Computed values

1. AgZnVO4(100) surface (I-4), 10.1 Å film: HISS calculated lowest direct bandgap 4.785 eV
2. wolframite-type gallium niobate(010) surface, 5.6 Å film: HISS+SOC (remark: doubtful: the cells may differ in a second way, such as a distortion that only some of them made, so their differences needn't come from the stated change) calculated lowest direct bandgap 6.232 eV
3. SiGeO4(010) surface (Cmmm), 9.2 Å film: PBEsol calculated lowest direct bandgap 2.048 eV
4. BaBF5 (Pmn21), (100) surface, 12.4 Å film: HSE06 calculated lowest direct bandgap 8.616 eV
5. CsRbHCl(11-20) surface (R3m), 9.1 Å film: PBEsol calculated lowest direct bandgap 2.829 eV
6. Mg2ZnO3 (Ama2): HISS calculated lowest direct bandgap 4.494 eV
7. Ge5S2SeTe2(010) surface (Cm), 4.0 Å film: HSE06 calculated lowest direct bandgap 1.585 eV
8. sodium gallate, (010) slab, about 7 Å thick, with K for the outermost Na: PBEsol calculated lowest direct bandgap 2.424 eV
9. InAl3Sb4 (Cm): HSE12 calculated lowest direct bandgap 1.890 eV
10. Na2HOBr(010) surface (P21/m), 7.4 Å film: r2SCAN calculated lowest direct bandgap 4.364 eV
11. KCNSe(010) surface (Pbcm), 16.7 Å film: r2SCAN calculated lowest direct bandgap 4.200 eV
12. WReS4 (P-1), 2D sheet, 2 layers: HSE06+D3(BJ) calculated lowest direct bandgap 0.772 eV